Simulation summary

crystal  system  method  remark  initial-state O 1s binding-energy shift (relative to its element's mean in the defect-free film) [eV]  initial-state O 1s binding-energy shift (relative to the same atom without the defect) [eV]
a-InGaZnO4  O atom (bonded to 1 In and 3 Ga; 2.93 Å from the defect) at an O vacancy holding one H (charge -1; as H on metal; the missing O was bonded to 2 In, 1 Ga and 1 Zn; nearest metals Zn at 1.6 Å, Ga at 2.2 Å, In at 2.4 Å, Ga at 3.1 Å and In at 3.3 Å)  r2SCAN  not checked against measurements; a learned potential made the glass; metals trap two of the electrons, and in HSE06 such forms are almost never as stable as charge +1; without the cell's charged background, about 0.2 eV higher per unit of positive charge; with the core hole its sign may differ  0.45  0.11